Computed values

r2SCAN on r2SCAN+rVV10 geometries run on m-HfO₂ (001) slab in vacuum (P21/c, 6 cation layers), adsorbate density 2 HF/26 Å² on each face (remark: not checked against measurements) finished: surface energy σ (mean of both faces, relative to the crystal and free HF at 0 K) = -0.79 J/m^2, E − E_ref (ref.: bulk monoclinic P21/c with isolated HF at 0 K) = -216.9 meV per cation, average adsorption energy E_ads per HF molecule, referenced to the clean slab (negative if favourable) = -2.105 eV
r2SCAN on r2SCAN+rVV10 geometries run on slab model of the tetragonal ZrO₂ (001) surface (P42/nmc, free-standing, 3 cation layers), indexed with a = 3.6 Å, b = 3.6 Å, c = 5.2 Å, no adsorbates (remark: not checked against measurements) finished: surface energy σ (mean of both faces) = 1.35 J/m^2, ΔE vs. bulk monoclinic (P21/c) = 803.9 meV per cation, parent-crystal ΔE vs. bulk monoclinic (P21/c) = 79.8 meV per cation, abs(E_vac(top face) − E_vac(bottom face)) = 0.01 eV
LDA on r2SCAN+rVV10 geometries run on m-Hf₀.₅Zr₀.₅O₂ (100) slab in vacuum (P21/c, 5 cation layers), alternating Hf and Zr planes, bare surfaces (remark: not checked against measurements) finished: surface energy σ (mean of both faces) = 2.17 J/m^2, ΔE vs. bulk monoclinic (P21/c) = 745.2 meV per cation, abs(E_vac(top face) − E_vac(bottom face)) = 0.20 eV
r2SCAN on r2SCAN+rVV10 geometries run on brookite TiO₂(001) (Pbca, free-standing slab, 6 cation layers), indexed with a = 9.2 Å, b = 5.4 Å, c = 5.1 Å, no adsorbates (remark: not checked against measurements) finished: surface energy σ (mean of both faces) = 1.15 J/m^2, abs(E_vac(top face) − E_vac(bottom face)) = 0.00 eV
rev-vdW-DF2 run on MoSi2 [I4/mmm], (110) surface, axes: 3.2 × 3.2 × 7.9 Å (remark: not checked against measurements) finished: surface energy σ = 2.42 J/m^2